amorphous SiO2 with 4.1 OH per nm², reaction O-H* + O-WF5* → (O)2WF4* + HF (later ligand exchange; following O-H* + WF6 → O-WF5* + HF; the grafted W is bonded to one O of the surface), 1.45 nm² cell by HSE06-D3(BJ)//r2SCAN+rVV10 (remark: r2SCAN+rVV10 missed its lab check on barriers; one patch of a glass that a learned potential made) -> activation energy barrier (Ea) 1.08 eV, ΔE‡_rev (adsorbed products) 0.62 eV
Si(100)-(2×1), with one H on each dimer atom, reaction Si-H* + TiBr4 → Si-Br* + TiHBr3, 1.18 nm² cell by optB88-vdW//r2SCAN+rVV10 (remark: r2SCAN+rVV10 missed its lab check on barriers) -> Ea from the adsorbed state 1.07 eV, ΔETS (vs. separated reactants) 0.54 eV